Calculated properties

We ran MACE-MPA-0 (machine-learned potential) on orthorhombic TiCo3CuAl (Amm2) and found that its volume is 12.2 Å³/atom.
When orthorhombic PtCuAl3 (Imm2) is calculated with DFT (r2SCAN), the volume is 14.3 Å³/atom.
When tetragonal Pt5Ni2 (I4/mmm) is calculated with AM05, the magnetization M is 0.23 μ_B/atom.
When monoclinic C2H4N4 (Cc) is calculated with r2SCAN+D3(BJ) (remark: doubtful), the conduction-band effective mass is 9.17 mₑ.